Computed values

r²SCAN+SOC predicts that Sb_Cu in Ba2CuZnO4 (#123) (site fraction 1/4) has a substitution energy E_sub of 1.0 eV.
DFT-r2SCAN predicts that Vac_Pt[0] (site 2 of 3) in Pt5Sn (#65) (calculated in a cell of 36 atoms) has a mean radial shift ⟨Δr⟩ of the defect's first neighbours (negative if inward) of -0.062 Å and a largest displacement magnitude among host-lattice atoms of 0.148 Å.
DFT-HSE06 predicts that H_i[0] in Ti2NbRuAl4 (#47) (32-atom supercell, referenced to the pure elements) (remark: doubtful: it includes the strain energy of another functional's geometry) has a formation energy E_f of 0.1 eV.
DFT-r2SCAN gives the (111) surface plane of Ca2Rh6B (#225) (d_slab = 9.3 Å) an electron work function of 3.9 eV.
DFT-HSE06 gives the (110) surface plane of HfZn2Ga2 (#63) (d_slab = 7.6 Å) a calculated bandgap of 0.0 eV.
DFT-PBEsol gives the (100) surface plane of Au3InAl (#11) (d_slab = 10.8 Å) (remark: doubtful: the cells may differ in a second way, such as a distortion that only some of them made, so their differences needn't come from the stated change) a density of states within about 0.2 eV of the Fermi energy of 0.295 states/eV per atom.
r²SCAN+D3(BJ) gives Vac_Mg[0] in MgCu2O4 (#141) (calculated in a cell of 28 atoms) a total spin magnetic moment of the cell of 2 Bohr magnetons and a maximum site-projected spin moment of 0.327 Bohr magnetons.
DFT-PBEsol predicts that the (010) surface plane of Au6Ag5Sn (#12) (d_slab = 4.4 Å) has an electron work function of 4.7 eV.
DFT (LDA) gives the (100) surface plane of SrIrCoB2 (#119) (d_slab = 3.7 Å) (remark: doubtful) a density of states within about 0.2 eV of the Fermi energy of 0.564 states/eV per atom.
DFT-r2SCAN predicts that NbMo3Al4 (I4mm) has a mean atomic volume of 16 Å³/atom.
DFT-r2SCAN gives Rh_Co in LaCoC2 (#38) (site fraction 1/8) a density of states within about 0.4 eV of the Fermi energy of 0.382 states/eV per atom.
In the lab, bulk LaTiO3 (phase not stated) shows a band gap of 0.2 eV (Mott insulating phase, approximate). DFT-HSE06 predicts that the (001) surface of LaTiO3 (C2/m) (11.7 Å film) has a calculated bandgap of 0.2 eV.